r²SCAN+rVV10 predicts that NpIBr6 (C2/m) has a cell volume per atom of 39.2 Å³/atom.
r2SCAN meta-GGA gives Y4Ge5Si2 (P2/m, no. 10) an elastic stiffness C44 of 63.5 GPa, an elastic stiffness C55 of 35.5 GPa, an elastic stiffness C66 of 61.3 GPa, an elastic stiffness C15 of 9.9 GPa, an elastic stiffness C25 of 4.8 GPa and an elastic stiffness C35 of 5.6 GPa.